compound	space group	system	theory	remark	result
TaRe2SnSe3S5	P3m1	-	rVV10	-	near-Fermi-level density of states (DOS, window half-width ≈ 0.4 eV) 0.597 states/eV per atom; maximum local spin moment 0.002 μB
Sc2In2Al3N7 (scandium indium aluminum nitride)	R3m, no. 160	+1.5% biaxial strain in the (0001) plane	PBEsol	-	electron band mass 0.53 m₀
Nb2Ru3 intermetallic	R-3m, no. 166	-	RPBE	-	near-Fermi-level density of states (DOS, window half-width ≈ 0.2 eV) 1.185 states/eV per atom
Sn2GeTe3	P-3m1, no. 164	+1.2% uniaxial strain along [1-100]	PBEsol	-	theoretical energy band gap 0.00 eV
ordered In0.5Ga0.5Se0.5Te0.5	Cm, no. 8	-1.5% biaxial strain in the (100) plane	HSE06@PBE	-	theoretical minimum vertical band gap 0.986 eV
ordered Ba1.5Sr0.5ZrO4	Amm2, no. 38	-	r2SCAN	-	cell parameter a 5.911 Å; lattice parameter b 5.910 Å; lattice constant c 13.30 Å; ρ 5.790 g/cm³; nearest-neighbor distance averaged over all atoms 2.235 Å; minimum first-shell distance around Ba 2.552 Å
InSbSeTe2	R3m, no. 160	-	r2SCAN+rVV10+SOC	-	cell volume per atom 30.2 Å³/atom
ordered Hf0.25Zr0.75O2	Amm2, no. 38	+1.5% uniaxial strain along [100]	PBE	doubtful	reciprocal of the direction-averaged inverse hole effective mass 1.199 m₀
ordered Ga0.5Al0.5As	P3m1, no. 156	-2.4% biaxial strain in the (0001) plane	PBE+D3(BJ)	-	lowest ω_opt(Γ) (< 0 if imaginary) 58.07 cm^-1
InGa2AsSb2	Cm, no. 8	-	MACE-MPA-0+D3(BJ) (machine-learned potential)	-	lowest ω_opt(Γ) (< 0 if imaginary) 36.31 cm^-1
ordered W0.5Mo0.5N	P3m1, no. 156	-1.5% biaxial strain in the (10-10) plane	PET-OMAD-S (machine-learned potential)	-	cell volume per atom 9.8 Å³/atom
As4S3Se3	-	sheet	MACE-MPA-0 (machine-learned potential)	-	E_form -0.10 eV per atom